an isolated pair of neutral Te and Ir atoms (lowest electronic state found, head-on collision, by centre-of-mass energy) was studied in scalar-relativistic ωB97M-V (remark: not checked against measurements), where its apsis of the collision at 300 eV equals 1.014 Å, its apsis of the collision at 1000 eV equals 0.761 Å and its apsis of the collision at 3000 eV equals 0.560 Å.